Calculated properties

compound  symmetry  functional  K<sub>0</sub> [GPa]
WPt12Cu3  P4/mmm  EAM (force field)  250
Nb<sub>2</sub>IrRh  P4/mmm, No. 123  SevenNet-l3i5 (machine-learned potential)  247
Lu<sub>5</sub>Sc<sub>3</sub>C<sub>6</sub>  P1, No. 1  r²SCAN  105
Sr<sub>4</sub>Cu<sub>3</sub>NiGe<sub>2</sub>Si<sub>2</sub>  Fmm2, No. 42  MACE-MPA-0 (machine-learned potential)  37